Computed values

| Formula | Space group | Method | Remark | Energy relative to the ordered I4/mmm structure [meV/atom] |
|---|---|---|---|---|
| Mg4Pd3Cu | Cmcm | HSE06 | doubtful: it includes the strain energy of another functional's geometry | -0.100 |
| TiRu4Al3 | Cmmm | r2SCAN | - | 2.614 |